Computed values

Formula, Space group, Case, Method, Result
Fe3Pt, Pm-3n, "Pd substituting for Pt, 1 in 8", r2SCAN, DOS near E_F (about ±0.4 eV) 0.510 states/eV per atom; near-E_F spin polarization -50.66 %; net spin magnetic moment per cell 72.92 μB; maximum local spin moment 2.957 μB
Pt4ZnAl3 (100) surface, I4/mmm, 10.0 Å thick film, HSE06, vacuum work function 4.99 eV